| compound | space group | case | functional | result |
|---|---|---|---|---|
| Hf4AgIn3 | I4/mmm | +2% biaxial strain in the (100) plane | optB88-vdW | DOS near EF (about ±0.2 eV) 0.792 states/eV per atom |
| Ga3Al5N8 | Pm | Pm order with 58% unlike pairs | SevenNet-0+D3(BJ) (machine-learned potential) | energy difference ΔE with respect to the Pm arrangement having 50% dissimilar-atom pairs -2.672 meV/atom |
| ScHfZr6 | P-6m2 | - | BEEF-vdW | formation enthalpy -0.02 eV per atom |
| CaTiIrGa | F-43m | - | DFT-HSE06 | effective mass of electrons 0.92 m0 |
| Fe4IrPdSi2 | P-4m2 | - | DFT-PBEsol | formation enthalpy -0.31 eV per atom |
| HfTiN | P4/nmm | - | r2SCAN+rVV10 | computed band gap 0.00 eV |
| Cd2ZnS2Se | P3m1 | at 3 GPa | DFT-PBEsol | a-axis length 3.981 Å; unit-cell parameter c 9.959 Å; mass per unit volume 5.263 g/cm³; mean nearest-neighbor separation 2.424 Å; d_min(Zn–first shell) 2.379 Å; distance from Zn to its farthest first-shell neighbor 2.400 Å |
| LuInSe2 | R-3m | - | optB88-vdW+U | computed lowest direct bandgap 1.449 eV |